[r2SCAN+rVV10] unpassivated CoO(100) surface, ligand transfer O* + SO2Cl2 → O-SO2Cl* + Cl*, which hands Cl to a top Co atom (originally bonded to 5 O), 1.42 nm² cell (remark: includes a rearrangement of the surface): bond distance of the new Cl–Co bond in the final state = 2.45 Å, bond distance of the new S–O bond in the final state = 1.50 Å